Simulation summary

- hexagonal WN(0001) on a tetragonal KAlF4(102) substrate: r2SCAN+rVV10 shortest distance across 2.15 Å, interface dipole 2.00 eV
- orthorhombic BaSiO3(001) deposited on monoclinic La2SiO5(010): r2SCAN+rVV10 with HSE06 band edges valence offset (film less substrate) -0.367 eV, conduction offset (film less substrate) -0.149 eV